- Fe5Si (space group P-3m1), (10-14) slab: r2SCAN work function Φ 4.12 eV
- WZn3 (space group Pm-3m), (111) surface: r2SCAN work function Φ 4.80 eV